First-principles data

ordered Ge₀.₂₅Si₀.₇₅ (P2/m)
functional: GFN1-xTB (tight binding)
maximum phonon frequency at Γ (simulation cell): 443.7 cm-1

F₆FeIn (R3̄)
functional: PBEsol+DMFT
remark: not the ground state
highest long-lived on-site d-electron moment in the paramagnetic (PM) phase: 4.804 Bohr magnetons
maximum short-time (τ = 0) d-shell moment: 4.823 Bohr magnetons

InO₄W (Cmmm)
functional: MACE-MPA-0 (machine-learned potential)
remark: doubtful: it relaxed to a cell whose proportions differ from the given one's by over 8%
volume: 13 Å^3/atom

BLi (P6₃/mmc), using the IrB cell parameters
functional: DFT (r2SCAN)
density of electronic states g(E) within roughly 0.2 eV on either side of the Fermi level: 0.423 states/eV per atom
⟨vF⟩: 6.243 10⁵ m/s

BFe₂ (C2/m)
functional: SevenNet-0 (machine-learned potential)
lowest zone-center optical phonon frequency (negative if imaginary): 191.3 cm-1

Ge₂IrRu (Pmc2₁)
functional: vdW-DF2
calculated bandgap energy: 0.0 eV

Al₅TaTi₂ (I4/mmm)
functional: PET-OMAD-S (machine-learned potential)
remark: without LO-TO splitting
maximum zone-center phonon frequency (no LO-TO splitting): 334 cm-1

AlRh₂Si (P4/mmm)
functional: MACE-MPA-0 (machine-learned potential)
volume: 13 Å^3/atom